Calculated properties

Sn4SeTe3 (P2/c, no. 13), As dopant on a Se site (As_Se), 1 in 4 by LAK (remark: doubtful: it includes the strain energy of another functional's geometry) → substitution energy -0.05 eV
C54 TiSi2 (Fddd), (110) surface, 4.1 Å film by LDA (remark: doubtful) → WF 4.05 eV [experimental value: TiSi2 (Fddd): work function 3.95 eV]
YPd9In2 (P4/mmm, no. 123), neutral antisite Y on the In sublattice (Y_In), 24-atom cell by PBEsol → near-Fermi-level density of states (DOS, window half-width ≈ 0.4 eV) 0.658 states/eV per atom
La2ScZn(110) (P4mm, no. 99), 5.0 Å film by HSE06 (remark: doubtful: it includes the strain energy of another functional's geometry) → specific surface energy 0.83 J/m^2
Ag3Cu (P4/mmm), neutral Ag vacancy (site 1 of 4), 32-atom cell, Cu-rich by r2SCAN → formation energy 1.21 eV
TiTa2NbCo8 (Pmm2, no. 25), neutral antisite Ti on the Co sublattice (Ti_Co) (site 4 of 4), 24-atom cell by r2SCAN (remark: doubtful) → mean radial displacement of the defect's first coordination shell (positive outward) 0.030 Å, largest displacement of a host atom 0.076 Å
Fe2IrRh6 (C2/m) by EV93 → total magnetic moment per atom 0.68 μ_B/atom
CaRuIrSi2(100) (I-4m2, no. 119), 8.2 Å film by LDA → near-Fermi-level density of states (DOS, window half-width ≈ 0.2 eV) 0.605 states/eV per atom
Mg3Hf2(11-20) (R-3m, no. 166), 9.5 Å film by LDA → WF 3.04 eV
FeSeS (P2/m, no. 10) by mBEEF → volume per atom 15.0 Å3/atom
YbCdSn(10-10) (P-62m, no. 189), 19.4 Å film by r²SCAN+SOC (remark: doubtful: it includes the strain energy of another functional's geometry) → specific surface energy 0.90 J/m^2
Hf3TaMn4(110) (P4/mmm, no. 123), 6.6 Å film by r2SCAN (remark: doubtful) → specific surface energy 1.91 J/m^2
PdF5 (C2/c, no. 15) by LDA → near-Fermi-level density of states (DOS, window half-width ≈ 0.4 eV) 0.901 states/eV per atom
W2S3Te (C2/m, no. 12), ultrathin sheet, 3 layers by r²SCAN+D3(BJ) (remark: doubtful) → E_vac − E_VBM 5.39 eV
A15 Mo3Ge (Pm-3n, no. 223), neutral Ge-site vacancy (V_Ge), 32-atom cell, Ge-rich by LDA (remark: doubtful: it includes the strain energy of another functional's geometry) → formation energy 3.20 eV
Mg3Sc4Cu(110) (P4/mmm, no. 123), 11.5 Å film by PBEsol → near-Fermi-level density of states (DOS, window half-width ≈ 0.2 eV) 1.336 states/eV per atom
PbZnSeTe (P3m1, no. 156), ultrathin sheet, 3 layers by r²SCAN+D3(BJ) → hole effective mass (harmonic mean over directions) 0.862 mₑ
Ti2VSe6 (C2/m) by rVV10 → formation enthalpy -0.91 eV per atom
Sc2RhGeSi (C2/m, no. 12), neutral Ge-site vacancy (V_Ge), 30-atom cell, from the pure elements by vdW-DF3-opt2 (remark: doubtful: it includes the strain energy of another functional's geometry) → formation energy 3.21 eV
CaLa2Cu3 (P4/mmm, no. 123) by PET-OMat-S (machine-learned potential) → volume per atom 23.8 Å3/atom
AgAl, (100) film, about 9 Å thick ({110} on the underlying cubic axes), with Sn for the outermost Al by vdW-DF2 → WF 4.53 eV
RbC2N2I3 (Pmmn), neutral N vacancy, 32-atom cell, from the pure elements by LDA (remark: doubtful: it includes the strain energy of another functional's geometry) → formation energy 4.54 eV
Ti4CrAlC2 (P-6m2) by MACE-MPA-0 (machine-learned potential) → lowest optical-branch frequency at the BZ center (negative for an imaginary mode) 73.70 cm-1
Co2PdNiTe6 (R3, no. 146), neutral Co-site vacancy (V_Co) (next to 1 Pd and 6 Te), 30-atom cell by PBEsol+DMFT → maximum PM-phase persistent d-shell moment 0.252 Bohr magnetons, instantaneous d-shell moment (maximum over sites) 1.379 Bohr magnetons
K3F2Br (Immm, no. 71) by PBEsol → Voigt–Reuss–Hill shear modulus 10.87 GPa, E_Hill 28.01 GPa, Poisson's ratio (Hill) 0.289, longitudinal wave velocity of the polycrystalline aggregate 3.739 km/s, polycrystalline transverse sound velocity 2.037 km/s
MnIr3 (Pm-3m) by PBEsol+DMFT → computed band gap Eg 0.00 eV
Ti5NbCN5 (P3m1), neutral C-on-N antisite (site 5 of 5), 48-atom cell, from the pure elements by r2SCAN (remark: doubtful: the cells may differ in a second way, such as a distortion that only some of them made, so their differences needn't come from the stated change) → formation energy 1.46 eV
Ti3MoC4(100) (I4/mmm, no. 139), 10.7 Å film by HSE06 → WF 3.92 eV
Mn2ZrWO8(010) (Cmmm, no. 65), 10.5 Å film by r2SCAN (remark: not the ground state) → maximum local spin moment 3.484 Bohr magnetons
HfNbTi2O8 (Pmm2, no. 25), F dopant on an O site (F_O) (site 8 of 8), 1 in 16 by PBEsol → substitution energy 0.09 eV
barium hexafluoronickelate(IV), (11-20)-oriented film, about 11 Å thick, with Br for the outermost F by optB88-vdW → WF 4.77 eV
WMo, (100)-oriented film, about 8 Å thick by TASK → WF 3.38 eV